RuAsP (Pmn21), +2% biaxial strain in the (001) plane by revPBE0 -> calculated band gap 1.58 eV; vs expt.: unstrained RuAsP (phase not stated): optical gap = 0.8 eV (298 K, approximate, sintered powder, diffuse reflectance)
HfTaMo2 (Fm-3m) by LDA -> energy of formation -0.10 eV/atom
tetragonal Hf2AgIn (P4/mmm) by PBEsol -> resistivity times mean free path, ρλ (mean over directions) 11.77 10⁻¹⁶ Ω m², resistivity times mean free path, ρλ (in the basal plane) 9.790 10⁻¹⁶ Ω m², resistivity times mean free path, ρλ (along c) 19.79 10⁻¹⁶ Ω m², Poisson's ratio (Hill average) 0.316, longitudinal speed of sound in a polycrystal 3.886 km/s, transverse speed of sound in a polycrystal 2.016 km/s
Ca4LaYN4 (P2/m) by r2SCAN -> energy of formation -1.21 eV/atom
cubic NiPtAl2 (Fm-3m) by HSE12s -> elastic constant C44 98.94 GPa, Poisson's ratio (Hill average) 0.373
K2MgSnSe4 (I-4) by DD-RSH-CAM -> calculated smallest direct gap 3.556 eV
orthorhombic LaMoN3 (Ama2) by HSE06 -> calculated band gap 1.86 eV
orthorhombic Ag2ScF5 (Immm), pressure: 3 GPa by r2SCAN (remark: without LO-TO splitting) -> top optical phonon 542 cm-1
half-Heusler TiPtSn by PET-OMAD-S (machine-learned potential) -> longitudinal speed of sound in a polycrystal 4.579 km/s, transverse speed of sound in a polycrystal 2.308 km/s, elastic Debye temperature 286.8 K
tetragonal ZrTiCo2Cu2In2 (P-4m2), biaxially strained by -1.6% in the (110) plane by HSE12s+SOC -> calculated band gap 0.00 eV
Al4PAs2Sb (R3m), at 1.5 GPa by HSE12s -> calculated band gap 0.92 eV
orthorhombic YIn2Ga2N5 (Imm2) by BEEF-vdW -> volume 14.8 Å³/atom
rhombohedral HgZn2In2O6 (R3m) by PBEsol -> lowest optical phonon at the zone centre (negative if imaginary) 15.54 cm⁻¹
rhombohedral RbScC2O6 (R-3) by HSE06 -> calculated smallest direct gap 5.552 eV, hole mass (harmonic mean over directions) 4.286 m_e, shear modulus (Hill average) 23.51 GPa, Young's modulus (Hill average) 60.24 GPa, elastic constant C11 133.8 GPa, elastic constant C12 31.78 GPa
Ti3N4 (C2/m) by MACE-MPA-0 (machine-learned potential) -> lowest optical phonon at the zone centre (negative if imaginary) 106.4 cm⁻¹
orthorhombic Hf2MoN3 (Immm) by PBEsol -> bulk modulus 300 GPa